Computed values

crystal & space group & case & theory & remark & defect formation energy [eV] \\
\hline
Ti-Nb-Co-Al compound TiNbCo$_{8}$Al$_{2}$ & #156 & neutral Ti-on-Al antisite defect ($\mathrm{Ti_{Al}}$) (next to 3 Al, 12 Co and 1 Ti), 36-atom cell, from the pure elements & BEEF-vdW & doubtful: it includes the strain energy of another functional's geometry & -0.39 \\
vanadium iridium carbide (V$_{2}$IrC) & #194 & neutral Ir vacancy ($\mathrm{Vac_{Ir}}$), 32-atom cell, from the pure elements & DFT-r2SCAN & - & 3.29 \\
B3PAsSb & Cm & neutral Sb vacancy, 36-atom cell, from the pure elements & r2SCAN+D3(BJ) & doubtful: it includes the strain energy of another functional's geometry & 4.53 \\
Ca-Mg-Cu compound CaMg$_{8}$Cu$_{4}$ & #12 & neutral interstitial H ($\mathrm{H_{i}}$), 26-atom cell, from the pure elements & TM & doubtful: it includes the strain energy of another functional's geometry & -0.38 \\
beryllium zinc telluride (BeZnTe$_{2}$) & #115 & neutral Be vacancy ($\mathrm{V_{Be}}$), 32-atom cell, from the pure elements & DFT-r2SCAN & - & 2.28 \\
potassium gold sulfide (KAuS$_{3}$) & #15 & neutral S vacancy ($\mathrm{V_{S}}$) (4-fold site), 30-atom cell, from the pure elements & r2SCAN+D3(BJ)-ATM & doubtful: it includes the strain energy of another functional's geometry & 0.63 \\
WMo3Se8 & Imm2 & neutral Se vacancy (site 2 of 4), 24-atom cell, from the pure elements & r2SCAN+rVV10 & - & 3.24 \\
scandium aluminum nitride (Sc$_{6}$Al$_{2}$N) & #225 & neutral Sc vacancy ($\mathrm{V_{Sc}}$), 36-atom cell, from the pure elements & DFT-PBEsol & - & 2.15 \\
indium gallium aluminum antimonide (In$_{4}$Ga$_{3}$AlSb$_{8}$) & #8 & neutral In-on-Ga antisite defect ($\mathrm{In_{Ga}}$) (site 3 of 3), 32-atom cell, from the pure elements & DFT-PBEsol & doubtful: it relaxed to a cell whose proportions differ from the given one's by over 8% & 0.05 \\
yttrium nickel indium silicide (Y$_{3}$NiIn$_{3}$Si$_{2}$) & #157 & neutral Y vacancy ($\mathrm{V_{Y}}$), 27-atom cell, from the pure elements & DFT-HSE06 & doubtful: it includes the strain energy of another functional's geometry & 2.89 \\
Hf-Co compound Hf$_{3}$Co & #63 & neutral Hf vacancy ($\mathrm{V_{Hf}}$) (14-fold site), 24-atom cell, Co-rich & r2SCAN+rVV10 & - & 2.90 \\
Sr-Au compound Sr$_{2}$Au & #58 & neutral Sr vacancy ($\mathrm{V_{Sr}}$), 24-atom cell, Au-rich & DFT-r2SCAN & - & 1.02 \\
Au-Bi compound Au$_{2}$Bi$_{3}$ & #194 & neutral interstitial H ($\mathrm{H_{i}}$), 30-atom cell, Au-rich & r2SCAN+SOC & doubtful: it includes the strain energy of another functional's geometry & 0.79 \\
magnesium cadmium zinc telluride (MgCd$_{2}$Zn$_{3}$Te$_{6}$) & #6 & neutral Te vacancy ($\mathrm{V_{Te}}$) (site 2 of 6), 24-atom cell, from the pure elements & PET-MAD-S 1.6 (machine-learned potential) & - & 3.40 \\
VW2Si6 & C222 & neutral V vacancy, 36-atom cell, from the pure elements & DFT-PBEsol & - & 3.09 \\
Zr-Pd-Zn compound ZrPdZn$_{11}$ & #2 & neutral Pd-on-Zn antisite defect ($\mathrm{Pd_{Zn}}$) (next to 1 Pd, 9 Zn and 2 Zr), 26-atom cell, from the pure elements & r2SCAN+D3(BJ)-ATM & - & -0.63 \\